Computed values

Within DFT (r2SCAN), a platinum interstitial in α-aluminum(III) oxide in R-3c, no. 167 (q = +4) (remark: such values missed their lab check, which had only other elements; metastable, as the same atoms form a lower defect) is found to have an initial-state Al 2p binding-energy shift from the perfect crystal (mean over 2 atoms 2.4 Å from the defect's centre) of 2.16 eV and an initial-state Al 2p binding-energy shift from the perfect crystal (mean over 6 atoms 2.9 Å from the defect's centre) of 1.71 eV.